Computed values

bare Pt(111), tetrakis(dimethylamido)hafnium adsorbed on a full inhibitor layer of (dimethylamino)trimethylsilane (bound by SiMe3(NMe2) → SiC5H14N* + ½ H2; 1.8 per nm²), 1.67 nm² cell by transition-state theory on r²SCAN+rVV10 (remark: not checked against measurements; with estimated vibrations) -> k<sub>B</sub> T² d ln k<sub>des</sub>/dT for molecular desorption at 250 °C 0.68 eV, log10(ν<sub>des</sub> / s⁻¹) for desorption of the intact molecule at 250 °C 19.1, log10(k<sub>des</sub>/s⁻¹) for molecular desorption at 150 °C 11.0, log10(k<sub>des</sub>/s⁻¹) for molecular desorption at 250 °C 12.6